Relaxed structures from a DFT study of these cases:
- interstitial H in NbB2 (P6/mmm)
- a neutral B vacancy in NbB2 (P6/mmm)
- H trapped at a vacancy of B in NbB2 (P6/mmm)
- a neutral Nb vacancy in NbB2 (P6/mmm)
- H trapped at a vacancy of Nb in NbB2 (P6/mmm)
- H migration by the interstitial mechanism in NbB2 (P6/mmm)

They can include metastable forms, forms that only their symmetry keeps from distorting, and reference structures, such as a clean host or a free molecule. Many lattices were held, and may come from another functional. Learned potentials proposed many of the starting structures, and made any amorphous part.

A supercell (128 B, 1 H and 64 Nb atoms), relaxed in r2SCAN:
193
Lattice="6.2285 -10.788 0 -6.2285 -10.788 0 0 0 -13.3528" pbc="T T T"
H -4.673 -9.883 -13.039
B -0.005 -17.972 -11.676
B -1.559 -17.079 -11.681
B 1.557 -17.076 -11.678
B -1.557 -15.281 -11.682
B 1.557 -15.28 -11.682
B -3.114 -14.387 -11.682
B -0.001 -14.384 -11.684
B 3.114 -14.384 -11.684
B -3.111 -12.592 -11.676
B 0.001 -12.586 -11.682
B 3.113 -12.585 -11.682
B -4.672 -11.712 -11.65
B -1.554 -11.69 -11.677
B 1.557 -11.688 -11.684
B 4.668 -11.69 -11.677
B -1.55 -9.887 -11.677
B 1.557 -9.888 -11.682
B 4.664 -9.887 -11.677
B 0.002 -8.99 -11.681
B 3.112 -8.99 -11.681
B -3.11 -7.184 -11.676
B 0 -7.19 -11.682
B 3.114 -7.19 -11.682
B -1.556 -6.291 -11.681
B 1.557 -6.293 -11.684
B -1.558 -4.493 -11.682
B 1.557 -4.494 -11.682
B -0.001 -3.599 -11.682
B -0.004 -1.804 -11.676
B -0.022 -19.765 -11.649
B -4.671 -9.889 -11.62
B -3.093 -8.977 -11.649
Nb 1.557 -18.875 -10.009
Nb 0 -16.178 -10.008
Nb 3.114 -16.178 -10.009
Nb -1.556 -13.486 -10.01
Nb 1.557 -13.484 -10.013
Nb -3.111 -10.79 -10.005
Nb 0.002 -10.788 -10.011
Nb 3.111 -10.789 -10.011
Nb 6.225 -10.79 -10.004
Nb -1.556 -8.089 -10.008
Nb 1.557 -8.09 -10.011
Nb 4.669 -8.089 -10.008
Nb 0.001 -5.394 -10.011
Nb 3.112 -5.394 -10.012
Nb -1.559 -2.698 -10.01
Nb 1.557 -2.701 -10.009
B -0.001 -19.778 -8.341
B -0.001 -17.978 -8.342
B -1.558 -17.081 -8.344
B 1.557 -17.081 -8.342
B -1.558 -15.282 -8.343
B 1.557 -15.281 -8.343
B -3.114 -14.386 -8.344
B 0 -14.384 -8.343
B 3.114 -14.384 -8.343
B -3.114 -12.586 -8.341
B 0 -12.585 -8.344
B 3.113 -12.585 -8.344
B -4.672 -11.688 -8.342
B -1.557 -11.688 -8.342
B 1.557 -11.687 -8.342
B 4.67 -11.688 -8.341
B -4.672 -9.888 -8.339
B -1.556 -9.888 -8.342
B 1.557 -9.887 -8.344
B 4.67 -9.888 -8.342
B -3.114 -8.99 -8.341
B 0.001 -8.989 -8.344
B 3.112 -8.99 -8.344
B -3.114 -7.19 -8.342
B 0.001 -7.19 -8.341
B 3.112 -7.19 -8.341
B -1.556 -6.293 -8.344
B 1.557 -6.293 -8.343
B -1.557 -4.494 -8.343
B 1.557 -4.496 -8.339
B 0 -3.598 -8.344
B -0.001 -1.798 -8.341
Nb 0 -16.181 -6.676
Nb -1.557 -13.485 -6.676
Nb 1.557 -13.485 -6.676
Nb -3.113 -10.788 -6.676
Nb 0 -10.788 -6.676
Nb 3.113 -10.788 -6.676
Nb 6.227 -10.788 -6.676
Nb -4.672 -8.09 -6.676
Nb -1.556 -8.091 -6.676
Nb 1.557 -8.09 -6.674
Nb 4.67 -8.091 -6.675
Nb -3.115 -5.393 -6.675
Nb 0 -5.394 -6.675
Nb 3.113 -5.394 -6.675
Nb -1.558 -2.697 -6.676
Nb 1.557 -2.699 -6.676
B -0.001 -19.778 -5.01
B -0.001 -17.977 -5.011
B -1.558 -17.081 -5.008
B 1.557 -17.079 -5.012
B -1.558 -15.282 -5.008
B 1.557 -15.281 -5.008
B -3.114 -14.385 -5.008
B -0.001 -14.384 -5.009
B 3.114 -14.384 -5.009
B -3.113 -12.586 -5.011
B 0 -12.585 -5.008
B 3.113 -12.585 -5.008
B -4.672 -11.689 -5.011
B -1.556 -11.689 -5.011
B 1.557 -11.687 -5.009
B 4.669 -11.689 -5.011
B -4.672 -9.888 -5.016
B -1.556 -9.888 -5.011
B 1.557 -9.887 -5.009
B 4.67 -9.888 -5.01
B -3.113 -8.99 -5.01
B 0 -8.99 -5.007
B 3.113 -8.99 -5.007
B -3.114 -7.189 -5.011
B 0 -7.191 -5.007
B 3.114 -7.191 -5.007
B -1.557 -6.292 -5.008
B 1.557 -6.293 -5.005
B -1.557 -4.494 -5.008
B 1.557 -4.494 -5.007
B -0.001 -3.597 -5.008
B -0.001 -1.798 -5.011
Nb 1.557 -18.874 -3.354
Nb -3.111 -10.79 -3.354
Nb 6.224 -10.79 -3.353
Nb 0 -16.181 -3.341
Nb 3.113 -16.181 -3.342
Nb -1.557 -13.484 -3.34
Nb 1.557 -13.485 -3.34
Nb 0 -10.788 -3.341
Nb 3.114 -10.788 -3.341
Nb -1.556 -8.09 -3.341
Nb 1.557 -8.091 -3.339
Nb 4.67 -8.09 -3.341
Nb 0 -5.394 -3.337
Nb 3.113 -5.394 -3.338
Nb -1.558 -2.696 -3.34
Nb 1.557 -2.699 -3.342
B 0.001 -19.779 -1.677
B -0.002 -17.978 -1.677
B -1.557 -17.082 -1.67
B 1.557 -17.078 -1.676
B -1.557 -15.282 -1.67
B 1.557 -15.28 -1.673
B -3.115 -14.384 -1.67
B 0 -14.385 -1.671
B 3.114 -14.385 -1.671
B -3.114 -12.587 -1.676
B 0.002 -12.586 -1.673
B 3.112 -12.586 -1.673
B -4.671 -11.686 -1.676
B -1.555 -11.689 -1.677
B 1.557 -11.688 -1.672
B 4.668 -11.689 -1.678
B -4.672 -9.888 -1.739
B -1.556 -9.887 -1.676
B 1.557 -9.888 -1.67
B 4.67 -9.887 -1.677
B -3.116 -8.991 -1.677
B -0.001 -8.99 -1.67
B 3.114 -8.99 -1.67
B -3.113 -7.19 -1.677
B -0.001 -7.191 -1.67
B 3.114 -7.191 -1.67
B -1.557 -6.294 -1.67
B 1.557 -6.293 -1.669
B -1.558 -4.494 -1.67
B 1.557 -4.493 -1.67
B 0 -3.596 -1.671
B -0.001 -1.799 -1.677
Nb -1.556 -18.878 0.001
Nb 1.557 -18.834 -0.006
Nb -0.002 -16.179 -0.002
Nb -1.557 -13.487 -0.003
Nb 1.557 -13.485 0
Nb -3.076 -10.811 -0.006
Nb 0.002 -10.787 -0.002
Nb 3.112 -10.787 -0.002
Nb 6.188 -10.812 -0.008
Nb -1.558 -8.09 0.001
Nb 1.557 -8.09 0
Nb -3.113 -5.392 -0.002
Nb 0 -5.394 0
Nb 3.114 -5.394 0
Nb -1.559 -2.699 -0.003
Nb 1.557 -2.697 0.001

A supercell (128 B, 1 H and 64 Nb atoms), relaxed in r2SCAN:
193
Lattice="6.2285 -10.788 0 -6.2285 -10.788 0 0 0 -13.3528" pbc="T T T"
H 0 -18.88 -12.609
B -1.564 -17.081 -11.681
B 1.563 -17.081 -11.681
B -1.558 -15.28 -11.68
B 1.557 -15.28 -11.68
B -3.116 -14.385 -11.683
B -0.001 -14.386 -11.68
B 3.114 -14.385 -11.683
B -3.114 -12.585 -11.683
B 0 -12.584 -11.684
B 3.113 -12.585 -11.683
B -4.671 -11.69 -11.68
B -1.558 -11.688 -11.684
B 1.557 -11.688 -11.684
B 4.67 -11.69 -11.68
B -4.665 -9.889 -11.681
B -1.556 -9.888 -11.683
B 1.555 -9.888 -11.683
B 4.664 -9.889 -11.681
B -3.109 -8.991 -11.682
B -0.001 -8.99 -11.685
B 3.107 -8.991 -11.682
B -3.109 -7.191 -11.682
B 0 -7.192 -11.685
B 3.107 -7.191 -11.682
B -1.556 -6.294 -11.683
B 1.555 -6.294 -11.683
B -1.558 -4.494 -11.684
B 1.557 -4.494 -11.684
B 0 -3.597 -11.683
B -0.001 -1.796 -11.68
B 0 -19.844 -11.593
B -0.001 -17.915 -11.594
Nb -0.001 -16.156 -9.981
Nb -1.558 -13.482 -10.015
Nb 1.557 -13.482 -10.014
Nb -3.116 -10.786 -10.012
Nb -0.001 -10.787 -10.013
Nb 3.115 -10.786 -10.011
Nb -4.672 -8.091 -10.001
Nb -1.558 -8.091 -10.012
Nb 1.557 -8.091 -10.011
Nb 4.671 -8.091 -10.004
Nb -3.116 -5.396 -10.012
Nb -0.001 -5.395 -10.013
Nb 3.115 -5.396 -10.012
Nb -1.558 -2.699 -10.015
Nb 1.557 -2.699 -10.014
Nb -0.001 -0.026 -9.981
B -0.001 -19.78 -8.335
B -0.001 -17.977 -8.335
B -1.559 -17.079 -8.342
B 1.558 -17.079 -8.342
B -1.561 -15.278 -8.339
B 1.56 -15.278 -8.339
B -3.115 -14.384 -8.343
B -0.001 -14.379 -8.338
B 3.114 -14.384 -8.343
B -3.114 -12.586 -8.343
B -0.001 -12.583 -8.344
B 3.113 -12.586 -8.343
B -4.669 -11.691 -8.339
B -1.558 -11.688 -8.344
B 1.556 -11.688 -8.344
B 4.668 -11.691 -8.339
B -4.67 -9.89 -8.342
B -1.557 -9.888 -8.345
B 1.556 -9.888 -8.345
B 4.669 -9.89 -8.342
B -3.112 -8.992 -8.34
B -0.001 -8.991 -8.344
B 3.111 -8.991 -8.34
B -3.112 -7.19 -8.34
B -0.001 -7.191 -8.344
B 3.111 -7.19 -8.34
B -1.557 -6.293 -8.345
B 1.556 -6.293 -8.345
B -1.558 -4.494 -8.344
B 1.556 -4.494 -8.344
B -0.001 -3.598 -8.344
B -0.001 -1.802 -8.337
Nb 0 -16.182 -6.676
Nb -1.556 -13.484 -6.674
Nb 1.555 -13.484 -6.674
Nb -3.113 -10.79 -6.672
Nb 0 -10.789 -6.675
Nb 3.112 -10.79 -6.672
Nb -4.67 -8.091 -6.683
Nb -1.558 -8.091 -6.676
Nb 1.557 -8.091 -6.676
Nb 4.669 -8.091 -6.681
Nb -3.113 -5.392 -6.672
Nb 0 -5.393 -6.675
Nb 3.112 -5.392 -6.672
Nb -1.556 -2.698 -6.674
Nb 1.555 -2.698 -6.674
Nb -0.001 0 -6.676
B 0 -19.778 -5.01
B 0 -17.98 -5.01
B -1.558 -17.082 -5.009
B 1.557 -17.082 -5.009
B -1.557 -15.282 -5.009
B 1.556 -15.282 -5.008
B -3.115 -14.384 -5.008
B 0 -14.384 -5.007
B 3.114 -14.384 -5.008
B -3.115 -12.586 -5.008
B 0 -12.585 -5.007
B 3.114 -12.586 -5.008
B -4.673 -11.688 -5.009
B -1.557 -11.687 -5.009
B 1.556 -11.688 -5.009
B 4.671 -11.687 -5.009
B -4.671 -9.887 -5.01
B -1.556 -9.888 -5.009
B 1.555 -9.888 -5.009
B 4.67 -9.888 -5.01
B -3.115 -8.99 -5.011
B 0 -8.99 -5.01
B 3.114 -8.99 -5.01
B -3.115 -7.192 -5.011
B -0.001 -7.191 -5.01
B 3.114 -7.192 -5.01
B -1.556 -6.293 -5.009
B 1.555 -6.293 -5.009
B -1.557 -4.494 -5.009
B 1.556 -4.494 -5.008
B 0 -3.596 -5.007
B 0 -1.797 -5.007
Nb -0.001 -16.179 -3.338
Nb -1.557 -13.483 -3.342
Nb 1.556 -13.483 -3.341
Nb -3.113 -10.789 -3.344
Nb -0.001 -10.791 -3.341
Nb 3.112 -10.789 -3.343
Nb -4.671 -8.091 -3.343
Nb -1.555 -8.091 -3.346
Nb 1.554 -8.091 -3.346
Nb 4.67 -8.091 -3.345
Nb -3.113 -5.392 -3.343
Nb -0.001 -5.39 -3.341
Nb 3.112 -5.392 -3.343
Nb -1.557 -2.698 -3.342
Nb 1.556 -2.698 -3.341
Nb -0.001 -0.003 -3.338
B -0.001 -19.78 -1.682
B -0.001 -17.977 -1.682
B -1.561 -17.077 -1.682
B 1.56 -17.076 -1.683
B -1.56 -15.28 -1.674
B 1.558 -15.28 -1.674
B -3.116 -14.384 -1.671
B -0.001 -14.384 -1.671
B 3.115 -14.383 -1.671
B -3.114 -12.586 -1.671
B -0.001 -12.586 -1.669
B 3.113 -12.586 -1.671
B -4.67 -11.689 -1.674
B -1.557 -11.69 -1.67
B 1.556 -11.69 -1.67
B 4.669 -11.689 -1.674
B -4.668 -9.893 -1.683
B -1.554 -9.891 -1.675
B 1.553 -9.89 -1.675
B 4.668 -9.893 -1.683
B -3.105 -8.996 -1.688
B -0.001 -8.991 -1.674
B 3.104 -8.995 -1.687
B -3.105 -7.186 -1.688
B -0.001 -7.19 -1.674
B 3.104 -7.186 -1.687
B -1.554 -6.291 -1.675
B 1.553 -6.291 -1.675
B -1.557 -4.491 -1.67
B 1.556 -4.491 -1.67
B -0.001 -3.595 -1.669
B -0.001 -1.798 -1.671
Nb -4.589 -8.091 -0.065
Nb 4.588 -8.091 -0.062
Nb 0 -16.178 -0.005
Nb -1.555 -13.49 0.001
Nb 1.554 -13.49 0
Nb 4.673 -13.479 0.001
Nb -3.112 -10.791 0
Nb -0.001 -10.788 -0.001
Nb 3.111 -10.791 0
Nb -1.554 -8.091 -0.007
Nb 1.553 -8.091 -0.008
Nb -3.112 -5.39 0
Nb 0 -5.394 -0.001
Nb 3.111 -5.39 0
Nb 1.554 -2.691 0
Nb -0.001 -0.003 -0.005

A supercell (128 B, 1 H and 64 Nb atoms), relaxed in r2SCAN:
193
Lattice="6.2285 -10.788 0 -6.2285 -10.788 0 0 0 -13.3528" pbc="T T T"
Nb -4.67 -8.093 -13.35
Nb -0.001 -16.181 -13.348
Nb -6.226 -10.787 -13.347
Nb -1.559 -8.093 -13.35
Nb 0 -5.394 -13.349
B -0.03 -19.762 -11.684
B -0.004 -17.974 -11.684
B -1.561 -17.077 -11.684
B 1.555 -17.076 -11.684
B -1.559 -15.279 -11.684
B 1.556 -15.278 -11.684
B -3.115 -14.383 -11.684
B -0.001 -14.382 -11.684
B 3.114 -14.383 -11.684
B -3.118 -12.581 -11.684
B -0.001 -12.583 -11.684
B 3.113 -12.585 -11.684
B -4.693 -11.72 -11.684
B -1.56 -11.683 -11.684
B 1.556 -11.686 -11.684
B 4.668 -11.687 -11.684
H -3.428 -10.254 -11.682
B -4.737 -9.889 -11.684
B -1.522 -9.882 -11.684
B 1.559 -9.888 -11.684
B 4.662 -9.886 -11.684
B 0.014 -8.986 -11.684
B 3.111 -8.99 -11.684
B -3.079 -8.934 -11.684
B -3.114 -7.154 -11.684
B 0.001 -7.187 -11.684
B 3.112 -7.188 -11.684
B -1.554 -6.285 -11.684
B 1.558 -6.291 -11.684
B -1.558 -4.491 -11.684
B 1.557 -4.491 -11.684
B -0.001 -3.599 -11.684
B -0.011 -1.807 -11.684
Nb -0.001 -16.181 -10.019
Nb 3.115 -16.179 -10.009
Nb -1.554 -13.487 -10.015
Nb 1.555 -13.484 -10.012
Nb -6.226 -10.787 -10.02
Nb 0.005 -10.787 -10.009
Nb 3.115 -10.789 -10.013
Nb -4.67 -8.093 -10.017
Nb -1.559 -8.093 -10.018
Nb 1.557 -8.091 -10.01
Nb 4.668 -8.09 -10.013
Nb 0 -5.394 -10.018
Nb 3.114 -5.392 -10.009
Nb -1.556 -2.696 -10.01
Nb 1.552 -2.702 -10.007
Nb -3.103 -10.806 -9.902
B -0.001 -19.778 -8.343
B 0 -17.978 -8.345
B -1.556 -17.081 -8.345
B 1.557 -17.081 -8.344
B -1.556 -15.283 -8.342
B 1.556 -15.282 -8.344
B -3.113 -14.389 -8.34
B 0 -14.387 -8.342
B 3.114 -14.384 -8.342
B -3.113 -12.596 -8.326
B 0.003 -12.588 -8.341
B 3.114 -12.585 -8.344
B -4.678 -11.692 -8.329
B -1.548 -11.694 -8.325
B 1.558 -11.688 -8.342
B 4.671 -11.687 -8.343
B -4.676 -9.886 -8.329
B -1.55 -9.885 -8.329
B 1.559 -9.888 -8.342
B 4.672 -9.889 -8.344
B -3.113 -8.985 -8.328
B 0.003 -8.989 -8.341
B 3.115 -8.991 -8.344
B -3.114 -7.19 -8.343
B 0 -7.189 -8.343
B 3.114 -7.19 -8.343
B -1.556 -6.294 -8.344
B 1.557 -6.293 -8.344
B -1.557 -4.495 -8.344
B 1.556 -4.496 -8.341
B -0.001 -3.599 -8.341
B -0.003 -1.799 -8.341
Nb 1.556 -18.878 -6.673
Nb 0 -16.183 -6.671
Nb -1.555 -13.489 -6.666
Nb 1.559 -13.486 -6.674
Nb -3.113 -10.79 -6.676
Nb 0.003 -10.788 -6.669
Nb 3.114 -10.788 -6.677
Nb -1.555 -8.089 -6.67
Nb 1.56 -8.091 -6.675
Nb 4.671 -8.091 -6.676
Nb -3.115 -5.394 -6.678
Nb 0 -5.394 -6.67
Nb 3.115 -5.397 -6.676
Nb -1.559 -2.699 -6.674
Nb 1.556 -2.701 -6.672
Nb -0.002 -0.001 -6.668
B 0 -19.779 -5.007
B 0 -17.979 -5.007
B -1.557 -17.083 -5.007
B 1.558 -17.081 -5.007
B -1.557 -15.285 -5.007
B 1.559 -15.284 -5.007
B -3.115 -14.387 -5.007
B 0.002 -14.387 -5.007
B 3.115 -14.386 -5.007
B -3.114 -12.585 -5.007
B 0.002 -12.586 -5.007
B 3.114 -12.586 -5.007
B -4.669 -11.688 -5.007
B -1.557 -11.688 -5.007
B 1.56 -11.688 -5.007
B 4.67 -11.689 -5.007
B -4.67 -9.89 -5.007
B -1.557 -9.89 -5.007
B 1.56 -9.888 -5.007
B 4.67 -9.888 -5.007
B -3.114 -8.994 -5.007
B 0.002 -8.99 -5.007
B 3.115 -8.99 -5.007
B -3.114 -7.19 -5.007
B 0.002 -7.191 -5.007
B 3.115 -7.191 -5.007
B -1.557 -6.293 -5.007
B 1.559 -6.295 -5.007
B -1.558 -4.494 -5.007
B 1.557 -4.497 -5.007
B -0.001 -3.598 -5.007
B -0.001 -1.799 -5.007
Nb 1.556 -18.878 -3.342
Nb 0 -16.183 -3.344
Nb -1.555 -13.489 -3.349
Nb 1.559 -13.486 -3.341
Nb -3.113 -10.79 -3.338
Nb 0.003 -10.788 -3.346
Nb 3.114 -10.787 -3.338
Nb -1.555 -8.089 -3.345
Nb 1.56 -8.091 -3.34
Nb 4.671 -8.091 -3.339
Nb -3.115 -5.394 -3.337
Nb 0 -5.394 -3.345
Nb 3.115 -5.397 -3.339
Nb -1.559 -2.699 -3.34
Nb 1.557 -2.701 -3.342
Nb -0.002 -0.001 -3.346
B -0.001 -19.778 -1.672
B 0 -17.978 -1.67
B -1.556 -17.081 -1.67
B 1.557 -17.081 -1.671
B -1.556 -15.283 -1.673
B 1.556 -15.282 -1.671
B -3.113 -14.389 -1.675
B 0 -14.387 -1.673
B 3.114 -14.384 -1.672
B -3.113 -12.596 -1.689
B 0.003 -12.588 -1.674
B 3.114 -12.585 -1.671
B -4.678 -11.692 -1.686
B -1.548 -11.694 -1.689
B 1.558 -11.688 -1.673
B 4.671 -11.687 -1.672
B -4.676 -9.886 -1.686
B -1.55 -9.885 -1.686
B 1.559 -9.888 -1.673
B 4.672 -9.888 -1.67
B -3.113 -8.985 -1.687
B 0.003 -8.989 -1.674
B 3.115 -8.991 -1.671
B -3.114 -7.19 -1.672
B 0 -7.189 -1.672
B 3.114 -7.19 -1.672
B -1.556 -6.294 -1.671
B 1.557 -6.293 -1.671
B -1.557 -4.495 -1.671
B 1.556 -4.496 -1.674
B -0.001 -3.599 -1.674
B -0.003 -1.799 -1.674
Nb -3.103 -10.806 -0.113
Nb 3.115 -16.178 -0.006
Nb -1.554 -13.487 0
Nb 1.555 -13.484 -0.003
Nb 0.005 -10.787 -0.006
Nb 3.115 -10.788 -0.002
Nb 1.557 -8.091 -0.005
Nb 4.668 -8.089 -0.002
Nb 3.114 -5.391 -0.006
Nb -1.556 -2.696 -0.005
Nb 1.552 -2.702 -0.008

A supercell (127 B, 1 H and 64 Nb atoms), relaxed in r2SCAN:
192
Lattice="6.2285 -10.788 0 -6.2285 -10.788 0 0 0 -13.3528" pbc="T T T"
Nb 0 -10.786 -13.351
Nb -1.556 -8.088 -13.351
Nb 1.555 -8.088 -13.351
Nb -0.001 -5.399 -13.348
B 0 -19.791 -11.705
B 0 -17.983 -11.688
B -1.555 -17.082 -11.685
B 1.555 -17.082 -11.685
B -1.558 -15.282 -11.687
B 1.557 -15.282 -11.687
B -3.12 -14.38 -11.694
B 0 -14.385 -11.685
B 3.119 -14.38 -11.694
B -3.115 -12.584 -11.69
B 0 -12.587 -11.685
B 3.115 -12.584 -11.69
B -4.673 -11.686 -11.695
B -1.557 -11.688 -11.685
B 1.556 -11.688 -11.685
B 4.673 -11.686 -11.696
B -4.67 -9.892 -11.692
B -1.555 -9.888 -11.681
B 1.555 -9.888 -11.682
B 4.67 -9.892 -11.692
B -3.114 -8.991 -11.686
B 0 -8.991 -11.682
B 3.114 -8.991 -11.686
B -3.115 -7.192 -11.684
B 0 -7.196 -11.676
B 3.114 -7.192 -11.684
B -1.558 -6.295 -11.684
B 1.557 -6.295 -11.684
B -1.557 -4.496 -11.685
B 1.557 -4.495 -11.685
B 0 -3.594 -11.698
B 0 -1.798 -11.706
Nb 0 -16.182 -10.008
Nb -1.558 -13.485 -10.017
Nb 1.558 -13.485 -10.017
Nb -3.116 -10.788 -10.02
Nb 0 -10.789 -10.013
Nb 3.115 -10.788 -10.021
Nb -4.672 -8.093 -10.018
Nb -1.558 -8.091 -10.013
Nb 1.558 -8.091 -10.013
Nb 4.672 -8.093 -10.018
Nb -3.114 -5.394 -10.018
Nb 0 -5.393 -10.02
Nb 3.114 -5.394 -10.017
Nb -1.554 -2.697 -10.016
Nb 1.554 -2.697 -10.015
Nb 0 -0.001 -10.014
B 0 -19.782 -8.344
B 0 -17.983 -8.345
B -1.558 -17.084 -8.344
B 1.557 -17.084 -8.344
B -1.558 -15.283 -8.345
B 1.558 -15.283 -8.345
B -3.116 -14.383 -8.345
B 0 -14.386 -8.345
B 3.115 -14.383 -8.345
B -3.116 -12.585 -8.345
B 0 -12.587 -8.344
B 3.116 -12.585 -8.345
B -4.672 -11.688 -8.345
B -1.559 -11.689 -8.346
B 1.559 -11.689 -8.346
B 4.672 -11.688 -8.345
B -4.671 -9.891 -8.345
B -1.558 -9.889 -8.345
B 1.557 -9.889 -8.345
B 4.671 -9.891 -8.345
B -3.116 -8.992 -8.344
B 0 -8.991 -8.345
B 3.116 -8.992 -8.344
B -3.117 -7.191 -8.345
B 0 -7.19 -8.345
B 3.116 -7.191 -8.346
B -1.557 -6.292 -8.345
B 1.557 -6.292 -8.345
B -1.556 -4.495 -8.346
B 1.556 -4.495 -8.346
B 0 -3.596 -8.345
B 0 -1.797 -8.344
Nb 0 -16.184 -6.683
Nb -1.56 -13.485 -6.673
Nb 1.559 -13.485 -6.673
Nb -3.115 -10.788 -6.67
Nb 0 -10.788 -6.678
Nb 3.114 -10.788 -6.671
Nb -4.672 -8.094 -6.672
Nb -1.558 -8.092 -6.678
Nb 1.557 -8.092 -6.677
Nb 4.672 -8.094 -6.672
Nb -3.115 -5.394 -6.673
Nb 0 -5.394 -6.67
Nb 3.115 -5.395 -6.673
Nb -1.555 -2.697 -6.674
Nb 1.554 -2.697 -6.673
Nb 0 -0.001 -6.673
B 0 -19.792 -4.986
B 0 -17.984 -5.002
B -1.556 -17.083 -5.004
B 1.556 -17.083 -5.004
B -1.558 -15.283 -5.004
B 1.558 -15.283 -5.005
B -3.122 -14.379 -4.991
B 0 -14.386 -5.006
B 3.122 -14.379 -4.992
B -3.114 -12.583 -5.004
B 0 -12.587 -5.008
B 3.114 -12.583 -5.004
B -4.673 -11.687 -4.993
B -1.556 -11.687 -5.008
B 1.556 -11.687 -5.008
B 4.672 -11.687 -4.993
B -4.671 -9.893 -4.998
B -1.555 -9.888 -5.01
B 1.555 -9.888 -5.01
B 4.671 -9.893 -4.998
B -3.114 -8.991 -5.006
B 0 -8.99 -5.01
B 3.114 -8.991 -5.006
B -3.115 -7.193 -5.007
B 0 -7.195 -5.011
B 3.115 -7.193 -5.007
B -1.558 -6.295 -5.009
B 1.558 -6.295 -5.009
B -1.555 -4.497 -5.005
B 1.555 -4.497 -5.004
B 0 -3.596 -4.995
B 0 -1.8 -4.966
Nb -0.001 -5.41 -3.354
Nb 0 -16.184 -3.335
Nb -4.658 -13.484 -3.338
Nb -1.553 -13.483 -3.335
Nb 1.552 -13.483 -3.335
Nb 4.657 -13.484 -3.338
Nb -3.109 -10.786 -3.337
Nb 0 -10.788 -3.341
Nb 3.108 -10.786 -3.337
Nb -4.668 -8.091 -3.333
Nb -1.557 -8.091 -3.341
Nb 1.556 -8.091 -3.341
Nb 4.668 -8.091 -3.332
Nb -3.116 -5.4 -3.335
Nb 3.116 -5.4 -3.335
Nb 0 -0.015 -3.309
B 0 -19.785 -1.669
B 0 -17.983 -1.669
B -1.558 -17.081 -1.669
B 1.557 -17.081 -1.669
B -1.558 -15.282 -1.67
B 1.558 -15.282 -1.67
B -3.114 -14.381 -1.673
B 0 -14.383 -1.67
B 3.114 -14.381 -1.673
B -3.112 -12.579 -1.673
B 0 -12.585 -1.67
B 3.112 -12.579 -1.673
B -4.639 -11.668 -1.675
B -1.55 -11.685 -1.67
B 1.549 -11.685 -1.669
B 4.639 -11.668 -1.675
B -4.668 -9.894 -1.669
B -1.556 -9.888 -1.67
B 1.556 -9.888 -1.67
B 4.667 -9.894 -1.668
B -3.111 -8.985 -1.67
B 0 -8.989 -1.67
B 3.111 -8.985 -1.67
B -3.113 -7.192 -1.669
B 0 -7.192 -1.671
B 3.112 -7.192 -1.669
B -1.558 -6.296 -1.67
B 1.558 -6.296 -1.67
B -1.559 -4.498 -1.668
B 1.558 -4.497 -1.668
B 0 -3.651 -1.684
H -0.001 -2.416 -1.224
Nb 0 -16.183 -0.003
Nb -4.663 -13.475 -0.014
Nb -1.555 -13.483 -0.004
Nb 1.554 -13.483 -0.004
Nb 4.663 -13.475 -0.014
Nb -3.108 -10.784 -0.003
Nb 3.108 -10.784 -0.003
Nb -4.667 -8.088 -0.006
Nb 4.666 -8.088 -0.006
Nb -3.117 -5.398 -0.001
Nb 3.116 -5.398 -0.001
Nb 0 -0.009 -0.022
